Calculated properties

r²SCAN gives MnCoNi10 [C2/m] an electronic DOS in a window of about ±0.4 eV centered on the Fermi energy of 0.902 states/eV per atom, a spin polarisation near the Fermi level of -68.41 %, a maximum phonon frequency at Γ (simulation cell) of 308.6 1/cm, a maximum local spin moment of 3.596 μB and a mixing energy relative to MnNi₅ and CoNi₅ in the Cmmm structure of -2.581 meV atom⁻¹.

r²SCAN gives CuAgIn [Cc, No. 9] an electronic DOS in a window of about ±0.4 eV centered on the Fermi energy of 0.214 states/eV per atom and a maximum phonon frequency at Γ (simulation cell) of 213.1 1/cm.

HSEsol gives BaAgS₂ [P4/mmm, No. 123] an electronic DOS in a window of about ±0.4 eV centered on the Fermi energy of 0.210 states/eV per atom.

LDA predicts that Pt₂Au [Fmmm, No. 69] has an electronic DOS in a window of about ±0.4 eV centered on the Fermi energy of 1.119 states/eV per atom.